Simulation summary

Compound, Space group, System, Theory, Remark, Magnetic moment per atom [Bohr magnetons per atom]
BiCo4Mn4Sb3, P-43m, on the lattice of Mn4Rh4BiSb3, DFT-r2SCAN, "doubtful: the cells may be in different spin or electronic states, so their differences needn't come from the stated change", 1.8